First-principles data

* diamond cubic Si [Fd-3m], N on Si's site next to interstitial O, net spin 1 μB at charge 0 and 0 μB at charge -1: r²SCAN mass-weighted lattice relaxation ΔQ between the 0 and -1 charge states 1.94 amu^½ Å, largest shift in atomic position between the relaxed 0 and -1 charge states 0.25 Å
* zinc-blende SiGe, V$_{Ge}$-P$_{Si}$ associate, ordered alloy, total magnetic moment 0 μB for q = -1 and 1 μB for q = -2: r²SCAN (remark: the same atoms are lower as another defect; one charge would lose its carrier to a band) mass-weighted lattice relaxation ΔQ between the -1 and -2 charge states 2.26 amu^½ Å, largest shift in atomic position between the relaxed -1 and -2 charge states 0.18 Å
* interstitial O near the interface of Si2N2O on Si(001), 2.6 Å into the amorphous Si2N2O from interface 2, bonded to 3 Si at charge 0, bonded to 3 Si at charge -2: HSE06 (remark: one site in one model; one charge is only metastable; this method missed its lab check; includes rebonding) 1D configuration coordinate offset ΔQ, charge states 0/-2 12.7 amu^½ Å
* near-interface H_i at the GaN(1$\bar{1}$00)/SiO$_{2}$ interface, 3.3 Å from interface 1 in a-SiO$_{2}$, bonded to 1 O for q = +1 and to 1 Si for q = -1: HSE06 (remark: one site in one model; one charge is only metastable; its depth differs with its charge; this method missed its lab check; includes rebonding) 1D configuration coordinate offset ΔQ, charge states +1/0 3.4 amu^½ Å
* near-interface O interstitial in the o-Hf$_{0.5}$Zr$_{0.5}$O$_{2}$(100)/a-SiO$_{2}$ stack, 3.0 Å into the orthorhombic Hf0.5Zr0.5O2 from interface 2, bonded to 1 Hf + 2 Zr at charge +1, bonded to 1 Hf + 2 Zr at charge -2: HSE06 (remark: one site in one model; the defect moves or rebonds away from this site; its depth differs with its charge; this method missed its lab check; includes rebonding) 1D configuration coordinate offset ΔQ, charge states 0/-2 19.5 amu^½ Å
* sapphire (aluminum oxide), point defect Mn$_{Al}$, total magnetic moment 4 μB for q = 0 and 5 μB for q = -1: HSE06 mass-weighted lattice relaxation ΔQ between the 0 and -1 charge states 2.00 amu^½ Å, largest shift in atomic position between the relaxed 0 and -1 charge states 0.17 Å
* O interstitial near the amorphous HfO$_{2}$/amorphous SiO$_{2}$ interface, 1.0 Å from interface 2 inside amorphous HfO$_{2}$, coordinated by 2 Hf + 1 O in the +2 charge state and by 2 Hf + 1 Si in the -2 state: HSE06 (remark: one site in one model; a metastable level; the defect moves or rebonds away from this site; this method missed its lab check; includes rebonding) 1D configuration coordinate offset ΔQ, charge states 0/-1 5.5 amu^½ Å
* rutile titanium dioxide [P4$_{2}$/mnm, No. 136], point defect Re$_{Ti}$, total magnetic moment 0 μB for q = +3 and 1 μB for q = +2: HISS (remark: depends on the cell's size) mass-weighted lattice relaxation ΔQ between the +3 and +2 charge states 2.09 amu^½ Å, largest shift in atomic position between the relaxed +3 and +2 charge states 0.11 Å
* A-type lanthana, vanadium dopant on a La site, net spin moment: 3 μB for charge -1, 4 μB for charge -2, metastable defect configuration for charge -1: r²SCAN (remark: it has rearranged away from the named sites) mass-weighted lattice relaxation ΔQ between the -1 and -2 charge states 2.93 amu^½ Å, largest shift in atomic position between the relaxed -1 and -2 charge states 0.29 Å
* interstitial O near the HfSiO$_{4}$/Si(001) interface, 0.8 Å into the Si from interface 2, the lower (001) face of Si against HfSiO4, bonded to 2 Si at charge 0, bonded to 1 Hf + 1 Si at charge -2: HSE06 (remark: one site in one model; one charge is only metastable; includes a wider rearrangement of the stack; the defect moves or rebonds away from this site; its depth differs with its charge; this method missed its lab check; includes rebonding) 1D configuration coordinate offset ΔQ, charge states 0/-2 16.6 amu^½ Å
* α-gallium nitride, V$_{N}$-O$_{N}$ associate, net spin moment: 0 μB for charge +2, 1 μB for charge +1, metastable defect configuration for charge +2: HSE06 (remark: the pair isn't bound at some charges) mass-weighted lattice relaxation ΔQ between the +2 and +1 charge states 2.78 amu^½ Å, largest shift in atomic position between the relaxed +2 and +1 charge states 0.18 Å
* zinc-blende gallium arsenide [F$\bar{4}$3m, No. 216], V$_{As}$-Sn$_{Ga}$ associate, net spin moment: 1 μB for charge +1, 0 μB for charge 0, metastable defect configuration for charge +1: HISS (remark: one charge is never the lowest (negative U)) mass-weighted lattice relaxation ΔQ between the +1 and 0 charge states 10.75 amu^½ Å, largest shift in atomic position between the relaxed +1 and 0 charge states 0.92 Å
* diamond-cubic germanium [Fd$\bar{3}$m, No. 227], Sn$_{Ge}$-S$_{Ge}$ associate, total magnetic moment 0 μB for q = +2 and 1 μB for q = +1: HISS mass-weighted lattice relaxation ΔQ between the +2 and +1 charge states 1.20 amu^½ Å, largest shift in atomic position between the relaxed +2 and +1 charge states 0.05 Å
* monoclinic HfO2 [P21/c], Al on Hf's site next to a vacancy of O, on the O site with 3 Hf neighbours at a mean 2.08 Å, net spin 0 μB at charge +1 and 1 μB at charge 0: HISS mass-weighted lattice relaxation ΔQ between the +1 and 0 charge states 3.40 amu^½ Å, largest shift in atomic position between the relaxed +1 and 0 charge states 0.18 Å
* HfZrO4 [Pc], Rh on Hf's site, net spin 1 μB at charge -4 and 0 μB at charge -5, in a metastable form at charge -4: r²SCAN (remark: it has rearranged away from the named sites; one charge is never the lowest (negative U)) mass-weighted lattice relaxation ΔQ between the -4 and -5 charge states 3.34 amu^½ Å, largest shift in atomic position between the relaxed -4 and -5 charge states 0.27 Å
* zinc-blende gallium phosphide [F$\bar{4}$3m, No. 216], point defect Pt$_{Ga}$, total magnetic moment 1 μB for q = 0 and 0 μB for q = -1: HISS (remark: the spin is unsure) mass-weighted lattice relaxation ΔQ between the 0 and -1 charge states 3.24 amu^½ Å, largest shift in atomic position between the relaxed 0 and -1 charge states 0.17 Å
* InGaZnO4 [P2/m], Li on Zn's site next to interstitial F, with its cations ordered, net spin 1 μB at charge -1 and 0 μB at charge -2: DD-r2SCAN (remark: the pair isn't bound at some charges) mass-weighted lattice relaxation ΔQ between the -1 and -2 charge states 3.58 amu^½ Å, largest shift in atomic position between the relaxed -1 and -2 charge states 0.40 Å
* monoclinic zirconium dioxide [P2$_{1}$/c, No. 14], point defect Pb$_{Zr}$, total magnetic moment 1 μB for q = -1 and 0 μB for q = -2: DD-r2SCAN (remark: one charge is never the lowest (negative U)) mass-weighted lattice relaxation ΔQ between the -1 and -2 charge states 1.69 amu^½ Å, largest shift in atomic position between the relaxed -1 and -2 charge states 0.15 Å
* rutile tin dioxide [P4$_{2}$/mnm, No. 136], point defect V$_{Sn}$, net spin moment: 1 μB for charge -1, 2 μB for charge -2, metastable defect configuration for charge -1: DD-r2SCAN (remark: may be a broken-symmetry spin state; one charge is never the lowest (negative U)) mass-weighted lattice relaxation ΔQ between the -1 and -2 charge states 2.86 amu^½ Å, largest shift in atomic position between the relaxed -1 and -2 charge states 0.15 Å
* wurtzite aluminum nitride, V$_{N}$-Ge$_{Al}$ associate, net spin moment: 1 μB for charge -1, 0 μB for charge -2, metastable defect configuration for charge -2: HSE06 (remark: one charge is never the lowest (negative U)) mass-weighted lattice relaxation ΔQ between the -1 and -2 charge states 2.98 amu^½ Å, largest shift in atomic position between the relaxed -1 and -2 charge states 0.25 Å
* β-silicon nitride [P6$_{3}$/m, No. 176], Ti$_{Si}$-C$_{Si}$ associate, net spin moment: 1 μB for charge +1, 0 μB for charge 0, metastable defect configuration for charge +1: HSE06 mass-weighted lattice relaxation ΔQ between the +1 and 0 charge states 1.17 amu^½ Å, largest shift in atomic position between the relaxed +1 and 0 charge states 0.11 Å
* wurtzite ZnO [P63mc], Te on O's site, net spin 0 μB at charge +4 and 1 μB at charge +3, in a metastable form at charge +3: HSE06 (remark: the same atoms are lower as another defect; one charge is never the lowest (negative U); an unsure charge correction) mass-weighted lattice relaxation ΔQ between the +4 and +3 charge states 8.95 amu^½ Å, largest shift in atomic position between the relaxed +4 and +3 charge states 0.79 Å
* zinc-blende ZnSe, point defect Sn$_{Zn}$, total magnetic moment 1 μB for q = +1 and 0 μB for q = 0: HISS mass-weighted lattice relaxation ΔQ between the +1 and 0 charge states 3.10 amu^½ Å, largest shift in atomic position between the relaxed +1 and 0 charge states 0.16 Å
* 4H-silicon carbide, Mg$_{Si}$-B$_{C}$ associate, C_h plus Si_h, net spin 0 μB at charge +3, 1 μB at charge +2, metastable at charge +2: DD-r2SCAN (remark: it has rearranged away from the named sites; the same atoms are lower as another defect; one charge is never the lowest (negative U)) mass-weighted lattice relaxation ΔQ between the +3 and +2 charge states 7.51 amu^½ Å, largest shift in atomic position between the relaxed +3 and +2 charge states 1.27 Å
* O interstitial near the amorphous Al$_{2}$O$_{3}$/monolayer MoS$_{2}$ interface, 2.1 Å from interface 1 inside amorphous Al$_{2}$O$_{3}$, coordinated by 1 Al + 1 O in the +2 charge state and by 2 Al + 1 H in the -2 state: HSE06+D3(BJ) (remark: one site in one model; a metastable level; the defect moves or rebonds away from this site; this method missed its lab check; includes rebonding) 1D configuration coordinate offset ΔQ, charge states 0/-1 10.6 amu^½ Å
* β-gallium(III) oxide [C2/m, No. 12], V$_{Ga}$-S$_{O}$ associate, 4 O around the Ga site (mean 1.84 Å) and 3 Ga around the O site (mean 1.87 Å), M = 1 μ_B for charge +2, 0 μ_B for charge +1, charge +1 in its metastable form: DD-r2SCAN (remark: it has rearranged away from the named sites; one charge is never the lowest (negative U); the same atoms are lower as another defect) mass-weighted lattice relaxation ΔQ between the +2 and +1 charge states 4.59 amu^½ Å, largest shift in atomic position between the relaxed +2 and +1 charge states 0.35 Å
* interstitial H near the interface of GeO2 on Ge(110), 2.4 Å into the Ge from interface 2, bonded to 2 Ge at charge +1, bonded to 1 Ge at charge -1: HSE06 (remark: one site in one model; a metastable level; this method missed its lab check; includes rebonding) 1D configuration coordinate offset ΔQ, charge states 0/-1 10.1 amu^½ Å
* interstitial Ga near the interface of amorphous SiO$_{2}$ on amorphous InGaZnO$_{4}$ (model 2), on the a-SiO$_{2}$ side, 2.3 Å from interface 2, bonds to O: 4 at charge +3, 1 at charge +1: HSE06 (remark: one site in one model; not converged with the cell's size; its depth differs with its charge; this method missed its lab check; includes rebonding) 1D configuration coordinate offset ΔQ, charge states +3/+1 33.9 amu^½ Å
* quartz (silica) [P3$_{2}$21, No. 154], O$_{i}$-P$_{Si}$ associate, net spin moment: 0 μB for charge +1, 1 μB for charge 0, metastable defect configuration for charge 0: DD-r2SCAN mass-weighted lattice relaxation ΔQ between the +1 and 0 charge states 6.10 amu^½ Å, largest shift in atomic position between the relaxed +1 and 0 charge states 0.78 Å
* H interstitial near the amorphous Al$_{2}$O$_{3}$/amorphous SiO$_{2}$ interface, 0.7 Å from interface 1 in a-SiO$_{2}$, bonded to 1 O for q = +1 and to 2 Al for q = -1: HSE06 (remark: one site in one model; its depth differs with its charge; this method missed its lab check; includes rebonding) 1D configuration coordinate offset ΔQ, charge states +1/-1 12.4 amu^½ Å
* a regular O atom (as a self-trapping site) near the interface of amorphous HfO2 on amorphous InGaZn4O7, 3.6 Å into the amorphous HfO2 from interface 2, at a site bonded to 3 Hf: HSE06 (remark: one site in one model; the glass itself may hold the carrier; not converged with the cell's size; this method missed its lab check; includes rebonding) 1D configuration coordinate offset ΔQ, charge states +2/+1 9.2 amu^½ Å
* cubic yttria [Ia$\bar{3}$, No. 206], point defect Cu$_{Y}$, yttrium site having 6 oxygen neighbours, mean distance 2.28 Å, excess of spin-up over spin-down worth 2 μB at charge 0 and 1 μB at charge -1, charge 0 relaxed to a metastable form: HSE06 mass-weighted lattice relaxation ΔQ between the 0 and -1 charge states 2.68 amu^½ Å, largest shift in atomic position between the relaxed 0 and -1 charge states 0.16 Å